Crystal, Space group, Functional, E(VB) − E(VB−1) in the spin channel of the valence-band maximum [eV]
PuScBa₂S₆, "P2₁/c, No. 14", r²SCAN+rVV10, 0.00